[HSE06] polar orthorhombic (Pca2_1) HfO2, Sc on 6.25% of cation sites, compensating O vacancies on 1.56% of O sites, uncompensated O vacancies on 1.56% of O sites, stress-free, one quasi-random Hf30Sc2O62 cell, single domain, axis 1 the long one and 3 along the polarization as counted from fluorite (remark: not checked against measurements): d33 = -1.7 pm/V, d31 = -3.2 pm/V, d32 = -1.4 pm/V, d15 = -3.0 pm/V, d24 = 6.1 pm/V, substrate-clamped piezoelectric response d33,f along c = -3.02 pm/V
[HSE06] Hf-doped wurtzite Zn0.67Mg0.33O with Hf on 2.08% of cation sites and charge-compensating vacancies on 2.08% of cation sites, stress-free, one quasi-random Zn30Mg16HfO48 cell, single domain (remark: the same calculation in r2SCAN+rVV10 missed its lab check): d33 = 20.0 pm/V, d31 = -7.8 pm/V, d15 = -7.7 pm/V, substrate-clamped piezoelectric response d33,f along c = 10.35 pm/V
[r2SCAN] wurtzite polymorph of Al0.67Sc0.33N with P substituting for 8.33 of every 100 anions, stress-free, one quasi-random Al32Sc16P4N44 cell, single domain (remark: the same calculation in r2SCAN+rVV10 missed its lab check): d33 = 11.4 pm/V, d31 = -4.3 pm/V, d15 = -2.4 pm/V, substrate-clamped piezoelectric response d33,f along c = 7.45 pm/V
[HSE06] w-Al0.83Sc0.17N:Ga with Ga at 8.33% of cation sites, stress-free, one quasi-random Al36Sc8Ga4N48 cell, single domain (remark: the same calculation in r2SCAN+rVV10 missed its lab check): d33 = 9.7 pm/V, d31 = -3.8 pm/V, d15 = -2.7 pm/V, substrate-clamped piezoelectric response d33,f along c = 6.50 pm/V